Computed values

Q: What does HSEsol give for trigonal Ta2TiSiC4 (P3m1) (P3m1 configuration, 30% heteroatomic pairs)?
A: The calculated bandgap is 0.0 eV.

Q: What does HISS give for trigonal La2Au6Si (P-3m1)?
A: The calculated bandgap is 0.0 eV.

Task: estimate the HSE06 result for monoclinic La5V2O12 (C2/m) (ferromagnetic configuration).
Answer: calculated bandgap 1.5 eV

Task: estimate the HSE06 result for monoclinic Y4Au4SiGe3 (Cm) ((010) biaxial strain, ε = -2.4%).
Answer: calculated bandgap 0.0 eV

Q: What does HSE06 give for tetragonal Sr2HfNiO6 (P4/mmm) (-2.25% (110) biaxial strain, out-of-plane dimension fixed)?
A: The calculated bandgap is 0.0 eV.

Q: What does r2SCAN+D3(BJ) give for triclinic TeBr (P-1)?
A: The calculated bandgap is 1.0 eV.

Task: estimate the HSE06 result for monoclinic TiRh2Al5 (Cm).
Answer: calculated bandgap 0.0 eV

Task: estimate the r2SCAN-L result for rhombohedral InSbS2 (R3m) (+1.5% (0001) biaxial strain, out-of-plane dimension fixed).
Answer: calculated bandgap 0.8 eV

Q: What does HSE06 give for a sheet of PbFCl?
A: The calculated bandgap is 4.6 eV.

Q: What does HSE06 give for trigonal Ir2Ni (P-3m1) ((11-20) biaxial strain, ε = +0.75%)?
A: The calculated bandgap is 0.0 eV.

Q: What does B1WC give for monoclinic Na2Se5 (C2/m)?
A: The calculated bandgap is 1.1 eV.

Task: estimate the HSE06 result for rhombohedral InTlCl6 (R-3).
Answer: calculated bandgap 2.5 eV

Q: What does HISS give for trigonal discandium carbide (Sc2C) (P-3m1) (under 8 GPa)?
A: The calculated bandgap is 0.0 eV.

Q: What does r2SCAN+D3(BJ)-ATM give for C10H10Cl2ZnN6O2 (P-1)?
A: The calculated bandgap is 2.5 eV.

Task: estimate the PBEsol result for rhombohedral Al8As3Sb5 (R3m).
Answer: calculated bandgap 0.5 eV

Q: What does PBEsol give for PtPdNiGa (Pmmm)?
A: The calculated bandgap is 0.0 eV.

Task: estimate the HSE06+D3(BJ) result for C6H4IN3 (Fdd2).
Answer: calculated bandgap 4.0 eV

Q: What does r2SCANh give for rhombohedral Pb3HgSnS5 (R3m)?
A: The calculated bandgap is 0.9 eV.

Task: estimate the r2SCAN result for Ag3BrI2 (Imm2).
Answer: calculated bandgap 1.7 eV

Q: What does MS2 give for HfSi3C2Ge2 (P-4m2)?
A: The calculated bandgap is 0.0 eV.

Task: estimate the HSE06 result for tetragonal Gd2Au2In (P4/mbm).
Answer: calculated bandgap 0.0 eV

Task: estimate the B3PW91 result for trigonal MgAl2HfO6 (P-3m1).
Answer: calculated bandgap 3.6 eV

Q: What does HSE06 give for cubic ZrCo5 (F-43m) (-3.6% uniaxial deformation along [111], cell otherwise fixed)?
A: The calculated bandgap is 0.0 eV.

Task: estimate the r2SCAN result for orthorhombic YPtAlGe (Cmcm) (with the lattice vectors of LaPtAlGe).
Answer: calculated bandgap 0.0 eV

Q: What does HSE06 give for Ta2In2C (R-3m) (on the lattice of Zr2In2C)?
A: The calculated bandgap is 0.0 eV.

Task: estimate the DD-RSH-CAM result for triclinic C7H6N4S (P-1) (under 1 GPa).
Answer: calculated bandgap 4.1 eV

Task: estimate the PBEsol result for monoclinic Ce2CuAgO2S2 (P21/m).
Answer: calculated bandgap 0.0 eV

Q: What does HSE06 give for LuNi2TaO6 (R3)?
A: The calculated bandgap is 4.7 eV.

Q: What does optB86b-vdW give for orthorhombic Zr3Ni4Si3Ge (Imm2) ((001) biaxial strain, ε = -3%)?
A: The calculated bandgap is 0.0 eV.

Q: What does PBEsol give for triclinic CaZrSiGeO7 (P1) ((001) biaxial strain, ε = -1.6%)?
A: The calculated bandgap is 4.6 eV.

Task: estimate the LDA result for rhombohedral AlB4NP4 (R3m) (under 20 GPa).
Answer: calculated bandgap 0.0 eV

Q: What does HSE06 give for monoclinic LiCuAlGaSe4 (C2)?
A: The calculated bandgap is 2.0 eV.